Computed values

| compound | space group | case | method | net magnetic moment μ [Bohr magnetons per atom] | experiment |
|---|---|---|---|---|---|
| Mg3VO4 | P2/c | -3.6% (100) biaxial strain | mTASK | 0.0 | - |
| MgTiAu2Si2 | P-6m2 | - | HSE06 | 0.0 | - |
| Ti4NbCu3 | P4/mmm | - | HSE06 | 0.5 | - |
| ordered Ta0.5Nb0.5Co5 | C2/m | - | SCAN+rVV10 | 1.1 | - |
| RbFeSe2 | C2/c | +0.8% (010) biaxial strain | HSE12s | 0.0 | - |
| Ir4Co | I4/m | - | PBEsol | 0.3 | - |
| Ti3Zn2Cd | Cmmm | - | r2SCAN | 0.5 | - |
| Sr2Fe2OS2Cl2 | I4/mmm | -1% uniaxial strain along [001] | v2-sregTM | 0.9 | - |
| TaCuCo4 | F-43m | - | r2SCAN+rVV10 | 0.9 | - |
| gadolinium orthogallate | R3c | - | r2SCANh | 1.4 | - |
| Ti3RhMnCo | I4/mmm | - | PBEsol+SOC | 0.1 | - |
| L12 Fe3Pt | - | - | r2SCAN+rVV10 | 2.3 | saturation moment per atom 2.2 μB (Cu3Au (L1_2) type, ordered, extrapolated to 0 K, magnetization) |